Computed values

RhPt3Bi4 in P2/m by r2SCAN -> bulk modulus 120 GPa
Hf2Ta2Al3 in P6/mmm by r2SCAN -> interband ε2 (3 eV) 12, interband ε2 (5 eV) 8.2
Ta4NbRu in P4/mmm by r2SCAN -> permittivity at 633 nm (ε1) -5.4, permittivity at 633 nm (ε2) 26
Hf2Co2Ni in Immm by r2SCAN -> sizes of spin moments (with spin-orbit coupling, Co) 0.72 μB, sizes of spin moments (with spin-orbit coupling, Ni) 0.23 μB
η-phase Ti4Fe2O by r2SCAN -> electrons per atom (filled shells, Ti 3d) 2.9, band centre from the Fermi level (filled shells, Ti 3d) -1.90 eV, electrons per atom (filled shells, Fe 3d) 6.8, band centre from the Fermi level (filled shells, Fe 3d) -2.35 eV, electrons per atom (filled shells, O 2p) 4.9, band centre from the Fermi level (filled shells, O 2p) -7.39 eV
Mn3FeN in Pm-3m by r2SCAN -> field gradient Vzz (Mn) -4.96 ×10²¹ V/m², field gradient's asymmetry (Mn) 0.00, quadrupole coupling size (Mn) 39.6 MHz, highest NQR line (Mn) 11.9 MHz, field gradient Vzz (Fe) 3.66 ×10²¹ V/m², field gradient's asymmetry (Fe) 0.00
LaCuAg2 in C2/c by r2SCAN -> states at the Fermi level 0.61 per eV per atom
ordered Sn0.5Ge0.5As in Ima2 by HSE06 -> calculated band gap with spin-orbit coupling 0.00 eV
HfAu3 in Pmmn by r2SCAN -> resistivity times mean free path along worst axis 22.1 ×10⁻¹⁶ Ω m²
AgBi(SeO4)2 in I-4 by r2SCAN -> energy above hull 0.0 meV/atom, cohesive energy 3.54 eV/atom, density 6.50 g/cm³, formation energy with spin-orbit coupling -0.746 eV/atom
La4Ir2In5 in P2/m by r2SCAN -> resistivity times mean free path along worst axis 27.7 ×10⁻¹⁶ Ω m²
Hf2Ti2Al3 in P6/mmm by r2SCAN (remark: metallic, and in good metals electrons carry most of the heat) -> electronic thermal conductivity by Wiedemann Franz at 300 K 31 W/(m K), bulk over shear modulus 1.27, longitudinal sound speed 5.93 km/s, transverse sound speed 3.68 km/s, mean sound speed 4.05 km/s, Debye temperature 464 K, minimum lattice thermal conductivity 1.1 W/(m K)
Ba3P2Se8 in P21/c by r2SCAN+rVV10 -> formation energy -1.31 eV per atom
Na3CeSb2Te6 in C2/m by r2SCAN+rVV10 -> magnetic moment 0.00 μB per atom
Bi2IrO6 in P42/mnm by r2SCAN -> nearest neighbours (Ir–O) 1.92 Å, nearest neighbours (Bi–O) 2.25 Å
Sr2CuAu6Sn in C2/m by r2SCAN -> electrons per atom (filled shells, Sn 5p) 3.3, band centre from the Fermi level (filled shells, Sn 5p) -3.18 eV
TaRuIrZn in F-43m, 99Ru Mössbauer spectrum by r2SCAN -> isomer shift against Ru metal (Ru) -0.39 mm/s, quadrupole coupling (Ru) 0.00 mm/s
Hf2Ti4TaNb2 in P-1 by r2SCAN -> interband ε2 (3 eV) 19, interband ε2 (5 eV) 9.3
Li4VN3 in Ibca by r2SCAN -> electron mass (along a) 0.77 m_e, electron mass (along c) 2.9 m_e, electron mass (along b) 3.4 m_e
KIn2PaCl8 in P2/m by r2SCAN+rVV10 -> calculated least direct gap 0.87 eV, calculated band gap with spin-orbit coupling 0.73 eV
K2(O2)F2 in P21/c by r2SCAN -> magnetisation 0.20 T
MgPt2Al5 in Immm by r2SCAN -> colour CIELAB (L*) 82, colour CIELAB (a*) 2, colour CIELAB (b*) 4, colour CIELAB (C*) 4
Rb3TlCe2Se6 in C2/m by r2SCAN+rVV10 -> hole mass (at 16° from a) 2.1 m_e, hole mass (along b) 3.4 m_e, hole mass (at 16° from the normal to the ab plane) 12 m_e
Ag2RhF5 in Cmcm by r2SCAN -> energy above hull 61 meV/atom, cohesive energy 3.41 eV/atom, density 5.38 g/cm³
Ba2BiMnSe5 in Cmc21 by r2SCAN+rVV10 -> magnetisation 0.18 T, spin polarisation at Fermi level 100 %
CrNi7 in P-6m2 by r2SCAN -> interband ε2 (0.5 eV) 98, interband ε2 (0.75 eV) 77, interband ε2 (1 eV) 73, interband ε2 (1.25 eV) 45, interband ε2 (1.5 eV) 32, interband ε2 (2 eV) 21
Am2Ge2O7 in Fd-3m by r2SCAN -> magnetic moment 1.09 μB per atom
Cu2Si in Cmcm by r2SCAN -> bulk modulus 153 GPa
Cu2CoMn3(PO4)6 in P1 by r2SCAN+U -> volume 11.6 Å³ per atom
ordered ScAs0.2P0.8 in I4/m by r2SCAN -> permittivity at 633 nm (ε1) 8.1, permittivity at 633 nm (ε2) 14
Ta3Be2B4 in C2/m by r2SCAN -> interband ε2 (0.5 eV) 38, interband ε2 (0.75 eV) 20, interband ε2 (1 eV) 12, interband ε2 (1.25 eV) 13, interband ε2 (1.5 eV) 17, interband ε2 (2 eV) 22
La2SeF4 in R-3m by r2SCAN -> formation energy -4.03 eV per atom